Computed values

With r2SCAN+rVV10, we obtain for an O atom (bonded to C; one of 3 alike) of intact adsorbed dicobalt hexacarbonyl tert-butylacetylene on pristine α-Al2O3(0001) (areal coverage of 0.73 per square nanometer) (remark: a bond of the surface opens) a bond length O-C of 1.14 Å and a height above the adsorbate-free surface's top heavy atom of 5.3 Å.

With r2SCAN+rVV10, we obtain for an O atom (in C2H5O; bonded to C, and to Sn of the surface; accepting 2 H bonds from O) of the adsorbed product of the step OH* + EtOH → OEt* + H2O on hydroxylated rutile SnO2(110), with 4.7 terminal OH and 4.7 bridging OH per nm² (coverage 0.78 per nm²) (remark: the product may have lower forms) a bond length O-C of 1.44 Å, a bond length O-Sn (to the surface) of 2.02 Å, a shortest hydrogen-bond length from H to its acceptor (accepted from O) of 1.74 Å and a height above the adsorbate-free surface's top heavy atom of 0.0 Å.